Computed values

rutile tin dioxide in P4_2/mnm, Mg at the Sn position, charge -1, spin 1/2, about Cs symmetry, nucleus: Sn with 6 O at 2.01 to 2.08 Å, 4.66 Å from the atom with the most spin
functional: hybrid DFT (HSE06)
remark: the isotropic part lacks core polarization
smallest-magnitude principal value of the ¹¹⁹Sn hyperfine tensor: 16.7 MHz
¹¹⁹Sn hyperfine A-tensor eigenvalue with the second-largest absolute value: 16.7 MHz
largest-magnitude principal value of the ¹¹⁹Sn hyperfine tensor: 17.7 MHz